compound, space group, system, method, remark, weakest principal silicon-29 hyperfine coupling [MHz], intermediate-magnitude principal value of the ²⁹Si hyperfine tensor [MHz], largest-magnitude principal component of A(²⁹Si) [MHz]
4H-carborundum, -, "H at an interstitial site neighboring a vanadium dopant on a Si site, 4H polytype, charge -2, spin 1, on the quasi-cubic site of Si, about Cs symmetry, nucleus: Si with 4 C at 1.82 to 1.91 Å, 3.08 Å from the atom with the most spin, mean of 2 alike", HSE06, the isotropic part lacks core polarization, -13.5, -13.7, -16.1
diamond cubic Si, Fd-3m, "In on Si's site next to Se on Si's site, charge 0, spin 1/2, about C3v symmetry, nucleus: Si with 4 Si at 2.36 Å, 4.49 Å from the atom with the most spin, mean of 3 alike", HSE06, probably depends on the cell's size; the isotropic part lacks core polarization, -9.11, -9.24, -9.30